DFT results

Formula, Space group, System, Functional, Remark, E − E(P3m1) [meV atom⁻¹]
4H-SiC, -, started as P63mc, LAK, doubtful: it includes the strain energy of another functional's geometry, -0.50
trigonal Zn2MgO3, P-3m1, -, rigid-ion Morse (force field), -, -82.83
rhombohedral ZnCoO2, R-3m, started as C2/m, rigid-ion Morse (force field), -, -66.52
zinc blende SnGe, -, -, DFT-LDA, doubtful: it includes the strain energy of another functional's geometry, -52.87
MgAg, R-3m, -, DFT-LDA, doubtful: it includes the strain energy of another functional's geometry, -58.42
cubic SiSn, Pm-3m, -, GFN1-xTB (tight binding), -, -115.6
hexagonal SnGe2, P6/mmm, -, GFN1-xTB (tight binding), -, 69.09
orthorhombic perovskite ScYO3, -, -, SevenNet-0 (machine-learned potential), -, -95.62
rhombohedral NbNaO2, R-3m, -, MACE-MPA-0 (machine-learned potential), -, -322.6
rhombohedral Zn2SSe, R3m, -, Stillinger-Weber (force field), -, 2.23
LiAlO2, R3m, -, rigid-ion Morse (force field), -, -150.8
tetragonal ZnMg3O4, P4/mmm, -, r2SCAN meta-GGA, -, -76.59
tetragonal GaInSe2, I4cm, -, PET-MAD-S 1.6 (machine-learned potential), doubtful: it includes the strain energy of another functional's geometry, 55.44
cubic NiRu, Pm-3m, -, revTPSS, doubtful: it includes the strain energy of another functional's geometry, 97.98
CdZnSe2, R3m, -, DFT (PBEsol), -, -3.01
tetragonal LiSbS2, P4/mmm, -, DFT (PBEsol), -, -91.29
wurtzite SiGe, P63mc, -, SCAN, -, 6.67
4H-ZnS, P63mc, -, MACE-MPA-0+D3(BJ) (machine-learned potential), -, 1.86
CuPt-ordered In2PAs, -, -, PBE+D3(BJ), -, -1.53
orthorhombic AlScN2, Pna21, -, MACE-MPA-0 (machine-learned potential), -, -32.50
CsCl-type CuTi, -, started as P4/mmm, EAM (force field), -, -193.9
CuPt-ordered GaInAs2, R3m, -, RPBE, -, -10.75
CuAu-ordered InGaSb2, P-4m2, -, PBE+D3(BJ), doubtful: it includes the strain energy of another functional's geometry, -6.43
tetragonal SnZnAs2, P-4m2, -, DFT (PBE), -, -42.85